Computed values

Calculations on a 4% biaxially stretched free-standing 2H-WSe<sub>2</sub> monolayer containing one selenium monovacancy with r²SCAN+rVV10 with spin–orbit coupling (remark: such values missed their lab check) yield a (−/0) defect level above the top of the valence band of 1.14 eV, a (−/0) defect level below the bottom of the conduction band of -0.18 eV and a defect level ε(0/-1) with respect to the vacuum level of -4.12 eV.
With DD-r²SCAN, we obtain for Sn on Hf's site in monoclinic HfO2 (P21/c) (net spin 1 μB at charge -1 and 0 μB at charge -2) (remark: one charge is never the lowest (negative U)) a (2−/−) defect level above the top of the valence band of 4.89 eV and a (2−/−) defect level below the bottom of the conduction band of 1.69 eV.
Calculations on substitutional Hg on the Si site in beta-Si<sub>3</sub>N<sub>4</sub> (spin state with total moment 1 μB for defect charge -3 and 0 μB for defect charge -4) with HSE (remark: it has rearranged away from the named sites; one charge is never the lowest (negative U); an unsure charge correction) yield a (4−/3−) defect level above the top of the valence band of 4.84 eV and a (4−/3−) defect level below the bottom of the conduction band of 0.92 eV.
With r²SCAN with HSE06 band edges, we obtain for substitutional P on the O site in monoclinic ZrO<sub>2</sub> (P2<sub>1</sub>/c) (Wyckoff 4e, neighbour shell 3 × Zr + 1 × O, d<sub>avg</sub> = 2.21 Å) (remark: the host's gap may be too narrow; this method missed its lab check) a (+/3+) defect level above the top of the valence band of 2.89 eV, a (+/3+) defect level below the bottom of the conduction band of 2.32 eV, a (−/+) defect level above the top of the valence band of 3.38 eV and a (−/+) defect level below the bottom of the conduction band of 1.83 eV.
With r²SCAN, we obtain for S on Si's site in diamond cubic Si (Fd-3m) (net spin 0 μB at charge +2 and 1 μB at charge +1) (remark: this method missed its lab check) a (+/2+) defect level above the top of the valence band of 0.21 eV and a (+/2+) defect level below the bottom of the conduction band of 0.56 eV. In the lab, Si (Fd-3m) shows a defect level below the conduction band of 0.59 eV (for S, double donor, D+ to D2+, DLTS) and a defect level below the conduction band of 0.61 eV (for S, double donor, singly ionized (+/2+), isolated substitutional).
With HSE, we obtain for substitutional Pd on the Si site in 4H-SiC (P6<sub>3</sub>mc) (h configuration on the Si sublattice, M(q = -1) = 3 μ_B, M(q = -2) = 2 μ_B) a (2−/−) defect level above the top of the valence band of 2.54 eV and a (2−/−) defect level below the bottom of the conduction band of 0.60 eV.
With HSE, we obtain for V_S point defect in a suspended 2H-MoS<sub>2</sub> monolayer (remark: such values missed their lab check) a (0/+) defect level above the top of the valence band of -0.15 eV, a (0/+) defect level below the bottom of the conduction band of 2.37 eV, a defect level ε(+1/0) with respect to the vacuum level of -6.52 eV, a (−/0) defect level above the top of the valence band of 1.75 eV, a (−/0) defect level below the bottom of the conduction band of 0.47 eV and a defect level ε(0/-1) with respect to the vacuum level of -4.62 eV.
With DD-r²SCAN, we obtain for a lattice vacancy in diamond-cubic Ge (spin state with total moment 0 μB for defect charge 0 and 1 μB for defect charge -1) (remark: the spin is unsure; depends on the cell's size) a (−/0) defect level above the top of the valence band of 0.21 eV and a (−/0) defect level below the bottom of the conduction band of 0.50 eV.